Simulation summary

1. Au4S3Tl2 (Pmmn): DFT (r2SCAN) mean Bader charge (Tl) 0.59 e, mean Bader charge (Au) 0.08 e, mean Bader charge (S) -0.50 e
2. AlLa3Sn2 (Pnma): DFT (r2SCAN) mean Bader charge (La) 1.25 e, mean Bader charge (Al) -0.03 e, mean Bader charge (Sn) -1.86 e
3. Bi2Pd3Sr2 (C2/m): r2SCAN+rVV10 mean Bader charge (Sr) 1.35 e, mean Bader charge (Pd) -0.66 e, mean Bader charge (Bi) -0.36 e
4. Hf2RhPt9 (P4/mmm): DFT (r2SCAN) mean Bader charge (Hf) 2.00 e, mean Bader charge (Rh) 0.27 e, mean Bader charge (Pt) -0.47 e
5. Cl5Cs2Eu (Pnma): r2SCAN+rVV10 mean Bader charge (Cs) 0.88 e, mean Bader charge (Eu) 1.98 e, mean Bader charge (Cl) -0.75 e
6. NiC4O4·6H2O (P21/c): r2SCAN+U+rVV10 mean Bader charge (Ni) 1.40 e, mean Bader charge (H) 0.64 e, mean Bader charge (C) 0.86 e, mean Bader charge (O) -1.25 e
7. Ag2TeSe2S (Cc): r2SCAN+rVV10 mean Bader charge (Ag) 0.40 e, mean Bader charge (Te) 0.93 e, mean Bader charge (Se) -0.52 e, mean Bader charge (S) -0.69 e
8. P2Rh7Sr3 (R-3m): DFT (r2SCAN) mean Bader charge (Sr) 1.33 e, mean Bader charge (Rh) -0.58 e, mean Bader charge (P) 0.02 e
9. KTeTl (Pnma): r2SCAN+rVV10 mean Bader charge (K) 0.78 e, mean Bader charge (Tl) 0.29 e, mean Bader charge (Te) -1.07 e
10. HfPdZn (Cmcm): DFT (r2SCAN) mean Bader charge (Hf) 1.68 e, mean Bader charge (Pd) -1.55 e, mean Bader charge (Zn) -0.14 e
11. AgPo2Y (P-421m): r2SCAN+rVV10 mean Bader charge (Y) 1.79 e, mean Bader charge (Ag) 0.02 e, mean Bader charge (Po) -0.90 e
12. FeZnZr (Imma): DFT (r2SCAN) mean Bader charge (Zr) 1.23 e, mean Bader charge (Fe) -0.59 e, mean Bader charge (Zn) -0.64 e
13. AgF7Rb3 (P4/mbm): DFT (r2SCAN) mean Bader charge (Rb) 0.92 e, mean Bader charge (Ag) 1.76 e, mean Bader charge (F) -0.65 e
14. Ba2PdSn3 (Fmmm): DFT (r2SCAN) mean Bader charge (Ba) 1.30 e, mean Bader charge (Pd) -0.89 e, mean Bader charge (Sn) -0.57 e
15. Sr2MgAg3As4 (P-4m2): DFT (r2SCAN) mean Bader charge (Sr) 1.47 e, mean Bader charge (Mg) 1.60 e, mean Bader charge (Ag) -0.16 e, mean Bader charge (As) -1.01 e
16. Co2CrMo (P4/mmm): DFT (r2SCAN) mean Bader charge (Mo) 0.30 e, mean Bader charge (Cr) 0.58 e, mean Bader charge (Co) -0.44 e
17. CoRh6Pt5 (Immm): DFT (r2SCAN) mean Bader charge (Co) 0.62 e, mean Bader charge (Rh) 0.11 e, mean Bader charge (Pt) -0.26 e
18. AgCu3 (P4/mmm): DFT (r2SCAN) mean Bader charge (Cu) 0.03 e, mean Bader charge (Ag) -0.09 e
19. PdPt2Zn8 (Immm): DFT (r2SCAN) mean Bader charge (Pd) -0.68 e, mean Bader charge (Pt) -1.16 e, mean Bader charge (Zn) 0.37 e
20. In3NaS5 (Pbam): DFT (r2SCAN) mean Bader charge (Na) 0.87 e, mean Bader charge (In) 1.44 e, mean Bader charge (S) -1.04 e
21. SrC4O4·3H2O (P-1): r2SCAN+rVV10 mean Bader charge (Sr) 1.72 e, mean Bader charge (H) 0.63 e, mean Bader charge (C) 0.87 e, mean Bader charge (O) -1.28 e
22. Ag3GaZn3 (P-1): DFT (r2SCAN) mean Bader charge (Ag) -0.11 e, mean Bader charge (Zn) 0.10 e, mean Bader charge (Ga) 0.03 e
23. Bi3PY4 (Cmmm): r2SCAN+rVV10 mean Bader charge (Y) 1.74 e, mean Bader charge (Bi) -1.67 e, mean Bader charge (P) -1.95 e
24. Sc8RhPd2 (C2/m): DFT (r2SCAN) mean Bader charge (Sc) 1.28 e, mean Bader charge (Rh) -3.75 e, mean Bader charge (Pd) -3.25 e